DFT results

| crystal | case | theory | remark | result |
|---|---|---|---|---|
| the gas-phase oxidative addition Mo(CO)5 + SiH4 → MoH(SiH3)(CO)5 | - | PW6B95-D3(BJ)//ωB97X-D3(BJ) | the same calculation in ωB97M-V missed its lab check on transition metals' reaction enthalpies; a species has a lower, rearranged form | ΔrH(298 K) -12.7 kJ/mol |
| CO_ads → C_ads + O_ads on Ru(101̄5) (O precoverage 14.8 nm⁻²) | supercell area of 1.35 nm² | harmonic transition-state theory on RPBE//rev-vdW-DF2 | the barrier may be too high, as the path starts above the reactants' lowest state; the surface itself rearranges; the layer rearranges into a higher form than its reference, and a lower one may exist; the search may have missed a lower arrangement of the layer | log10(k1/s⁻¹), forward step, T = 200 °C -24.5; log10(k1/s⁻¹), forward step, T = 300 °C -18.2; log10(k1/s⁻¹), forward step, T = 400 °C -13.7; log10 of the reactive uptake coefficient at 300 °C, excluding site blocking by the layer -29.7 |